Computed values

compound & functional & remark & log10 of an upper bound on the high-pressure rate constant in s⁻¹ (200 °C) & log10 of an upper bound on the high-pressure rate constant in s⁻¹ (300 °C) & log10 of an upper bound on the high-pressure rate constant in s⁻¹ (400 °C) \\
\hline
gas-phase reaction PbF2 → PbF + F & a collision-limit estimate on ωB97M(2)//PBE0-D3(BJ) & not checked against measurements; spin-orbit coupling is treated only roughly & -31.4 & -23.1 & -17.3 \\